Calculated properties

gas-phase reaction SH → S + H by PBE0-D3(BJ) -> S-H distance to the leaving ligand in the reactant 1.345 Å, total Wiberg-Mayer bond order to the leaving ligand 0.98, relaxed force constant of the bond that breaks 421 N/m, Bader charge on the leaving ligand in the reactant -0.03 e, electronic dissociation energy to unrelaxed fragments 363 kJ/mol